{"compound": "rhombohedral aluminium fluoride", "system": "Ca dopant on an Al site", "method": "r2SCAN with HSE06 band edges + a polaron self-interaction correction", "remark": "such peaks were too low in GaN; this method missed its lab check on levels", "luminescence peak if a centre of charge 0 captures an electron radiatively [eV]": 4.99}
{"compound": "Zn4SeS3", "space_group": "No. 215", "system": "Bi dopant on a S site, chemically ordered alloy", "method": "r2SCAN with HSE06 band edges", "remark": "such peaks were too low in GaN; this method missed its lab check on levels", "PL band maximum ħω_max for radiative capture of a VBM hole in charge state -1 [eV]": 1.34}
{"compound": "alpha-gallium(III) oxide", "system": "interstitial Mn", "method": "r2SCAN with HSE06 band edges", "remark": "a lower state may be missing; an unsure finite-size correction; such peaks were too low in GaN", "luminescence peak if a centre of charge +4 captures an electron radiatively [eV]": 1.81}
{"compound": "Ga7AlAs8", "space_group": "No. 216", "system": "interstitial B, chemically ordered alloy", "method": "r2SCAN with HSE06 band edges", "remark": "a lower state may be missing; such peaks were too low in GaN", "PL band maximum ħω_max for radiative capture of a VBM hole in charge state -1 [eV]": 0.77}
{"compound": "HfSiO4", "space_group": "I41/amd", "system": "Pb on Si's site", "method": "r2SCAN with HSE06 band edges", "remark": "a charge may not be stable; such peaks were too low in GaN", "PL band maximum ħω_max for radiative capture of a VBM hole in charge state -1 [eV]": 2.88}
{"compound": "CuAu-ordered GaAlAs2", "system": "Ni dopant on a Ga site, chemically ordered alloy", "method": "r2SCAN with HSE06 band edges", "remark": "such peaks were too low in GaN; this method missed its lab check on levels", "luminescence peak if a centre of charge 0 captures an electron radiatively [eV]": 1.01}
{"compound": "ZrSiO4 (zirconium silicate)", "space_group": "No. 141", "system": "interstitial Mn", "method": "r2SCAN with HSE06 band edges", "remark": "a lower state may be missing; such peaks were too low in GaN", "PL band maximum ħω_max for radiative capture of a VBM hole in charge state +1 [eV]": 3.12}
{"compound": "GaAl7N8", "space_group": "No. 8", "system": "Pd dopant on an Al site, chemically ordered alloy, 2a site, 4 N neighbors, mean bond length 1.90 Å", "method": "r2SCAN with HSE06 band edges", "remark": "such peaks were too low in GaN", "PL band maximum ħω_max for radiative capture of a VBM hole in charge state -1 [eV]": 2.22}
{"compound": "Ga3AlP4", "space_group": "No. 215", "system": "Ta dopant on a Ga site, chemically ordered alloy", "method": "r2SCAN with HSE06 band edges", "remark": "such peaks were too low in GaN", "luminescence peak if a centre of charge +1 captures an electron radiatively [eV]": 1.16}
{"compound": "zinc-blende ZnSe", "space_group": "No. 216", "system": "Pt dopant on a Zn site", "method": "r2SCAN with HSE06 band edges", "remark": "such peaks were too low in GaN", "PL band maximum ħω_max for radiative capture of a VBM hole in charge state -1 [eV]": 1.47}
{"compound": "InAl3As4", "space_group": "No. 215", "system": "Bi dopant on an Al site, chemically ordered alloy", "method": "r2SCAN with HSE06 band edges", "remark": "such peaks were too low in GaN", "luminescence peak if a centre of charge +1 captures an electron radiatively [eV]": 1.09}
{"compound": "orthorhombic PZO", "system": "Ag dopant on a Zr site", "method": "r2SCAN with HSE06 band edges", "remark": "such peaks were too low in GaN", "luminescence peak if a centre of charge -2 captures an electron radiatively [eV]": 1.39}
{"compound": "MgZn3Se4", "space_group": "No. 215", "system": "Fe dopant on a Mg site, chemically ordered alloy", "method": "r2SCAN with HSE06 band edges", "remark": "such peaks were too low in GaN; this method missed its lab check on levels", "luminescence peak if a centre of charge +1 captures an electron radiatively [eV]": 1.42}
{"compound": "HfZrO4", "space_group": "P21", "system": "Re on Zr's site, an ordered alloy", "method": "r2SCAN with HSE06 band edges", "remark": "such peaks were too low in GaN", "PL band maximum ħω_max for radiative capture of a VBM hole in charge state 0 [eV]": 1.86}
{"compound": "zinc-blende cadmium telluride", "space_group": "No. 216", "system": "Rh dopant on a Cd site", "method": "r2SCAN+rVV10 with HSE06 band edges", "remark": "such peaks were too low in GaN", "luminescence peak if a centre of charge +1 captures an electron radiatively [eV]": 1.14}
{"compound": "YAl3N4", "space_group": "No. 8", "system": "Bi dopant on an Al site, chemically ordered alloy, 2a site, 4 N neighbors, mean bond length 1.96 Å", "method": "r2SCAN with HSE06 band edges", "remark": "such peaks were too low in GaN", "luminescence peak if a centre of charge +1 captures an electron radiatively [eV]": 1.59}
{"compound": "cubic SrTiO3", "space_group": "Pm-3m", "system": "interstitial Ag", "method": "r2SCAN with HSE06 band edges", "remark": "a lower state may be missing; such peaks were too low in GaN", "PL band maximum ħω_max for radiative capture of a VBM hole in charge state +1 [eV]": 0.84}
{"compound": "Aurivillius-phase strontium bismuth tantalate", "space_group": "No. 36", "system": "Pt dopant on a Ta site", "method": "r2SCAN with HSE06 band edges", "remark": "a charge may not be stable; such peaks were too low in GaN", "luminescence peak if a centre of charge 0 captures an electron radiatively [eV]": 1.82}